{"compound": "tetragonal ScSbSe", "space_group": "P4/nmm", "system": "(1 1 0) facet, 10.7 Å thick film", "method": "HISS", "remark": "doubtful: it includes the strain energy of another functional's geometry", "surface energy [J m-2]": 0.43}
{"compound": "In4AlP4As", "space_group": "I-4m2", "system": "(100) surface, 8.3 Å film", "method": "PBEsol", "surface energy [J m-2]": 0.69}
{"compound": "cubic Ca6Mg2O", "space_group": "Fm-3m", "system": "(1 1 1) facet, 11.7 Å thick film", "method": "MACE-MPA-0 (machine-learned potential)", "surface energy [J m-2]": 0.43}
{"compound": "rhombohedral Ru5Ni", "space_group": "R32", "system": "(10-10) facet, 5.3 Å thick film", "method": "BEEF-vdW", "remark": "doubtful: it includes the strain energy of another functional's geometry", "surface energy [J m-2]": 3.13}
{"compound": "rhombohedral Pt2PdNi4", "space_group": "R3m", "system": "(11-20) facet, 5.3 Å thick film", "method": "PET-OMat-S (machine-learned potential)", "surface energy [J m-2]": 2.03}
{"compound": "tetragonal Mn2FePdNi2", "space_group": "P4mm", "system": "(1 1 0) facet, 5.8 Å thick film", "method": "SevenNet-0 (machine-learned potential)", "surface energy [J m-2]": 1.39}
{"compound": "tetragonal NbIr8", "space_group": "I4/mmm", "system": "(1 1 0) facet, 17.4 Å thick film", "method": "LDA", "remark": "doubtful: it includes the strain energy of another functional's geometry", "surface energy [J m-2]": 3.60}
{"compound": "Sr3Bi2", "space_group": "R-3c", "system": "(0001) surface, 10.8 Å film", "method": "r²SCAN+SOC", "remark": "doubtful: it includes the strain energy of another functional's geometry", "surface energy [J m-2]": 0.44}
{"compound": "tetragonal Y2PdGe2", "space_group": "P4/mbm", "system": "(1 0 0) facet, 13.5 Å thick film", "method": "r²SCAN+SOC", "surface energy [J m-2]": 1.28}
{"compound": "rhombohedral Sr2ScBiO6", "space_group": "R-3", "system": "(11-20) facet, 5.8 Å thick film", "method": "r²SCAN", "surface energy [J m-2]": 1.13}
{"compound": "tetragonal In2AlPAs2", "space_group": "I-4m2", "system": "(1 0 0) facet, 4.2 Å thick film", "method": "SCAN+rVV10", "remark": "doubtful: it includes the strain energy of another functional's geometry", "surface energy [J m-2]": 0.66}
{"compound": "hexagonal close-packed aluminum", "system": "(10-11) facet, 19.6 Å thick film", "method": "HSEsol", "remark": "doubtful: it includes the strain energy of another functional's geometry", "surface energy [J m-2]": 0.97, "experimental value": "Al (Fm-3m): mean surface energy = 1.08 J/m² (polycrystal)"}
{"compound": "fluorite ceria", "system": "(3 1 1) facet, 9.8 Å thick film", "method": "PBEsol", "surface energy [J m-2]": 1.57, "experimental value": "CeO2 (Fm-3m): mean surface energy = 0.86 J/m² (surface enthalpy, hydrated surface, averaged over facets, calorimetry on nanoparticles)"}
{"compound": "orthorhombic RhCo5Ni2", "space_group": "Pmmn", "system": "(1 0 0) facet, 10.1 Å thick film", "method": "PBEsol", "surface energy [J m-2]": 2.46}
{"compound": "trigonal strontium arsenide", "space_group": "P-3m1", "system": "(0001) facet, 13.5 Å thick film", "method": "r²SCAN", "surface energy [J m-2]": 0.44}
{"compound": "monoclinic CoVS3", "space_group": "P2_1/m", "system": "(1 0 0) facet, 5.8 Å thick film", "method": "GAM", "remark": "doubtful: it includes the strain energy of another functional's geometry", "surface energy [J m-2]": 0.41}